(-111) surface of monoclinic HfO$_2$, hydroxylated with 2.3 terminal and 2.3 bridging OH per nm², reaction OH* + MeOH → OMe* + H2O (surface group's replacement), 1.31 nm² supercell / r²SCAN+rVV10 / length of the new hafnium–oxygen bond in the reaction product: 2.17 Å